Q: What does HSE06-D3(BJ)//r2SCAN+rVV10 give for the reaction Hf-O-H* + InMe3 → Hf-O-InMe2* + CH4 (next cycle's ligand exchange; following O-H* + HfCl4 → O-HfCl3* + HCl and then O-HfCl3* + H2O → O-HfCl2(OH)* + HCl and then O-HfCl2(OH)* + H2O → O-HfCl(OH)2* + HCl and then O-HfCl(OH)2* + H2O → O-Hf(OH)3* + HCl; the grafted Hf is bonded to one O and one OH of the surface) on α-cristobalite SiO<sub>2</sub>(101) with single silanols (one OH per surface Si) at 4.9 per nm² (1.63 nm² cell) (remark: r2SCAN+rVV10 missed its lab check on barriers)?
A: The barrier height referenced to the adsorbed state is 0.70 eV, the E<sub>TS</sub> relative to separated reactants is -0.22 eV, the energy barrier of the reverse surface reaction, from adsorbed products is 1.38 eV and the effective energy barrier including the desorption step (largest climb from any state to any later state) is 0.70 eV.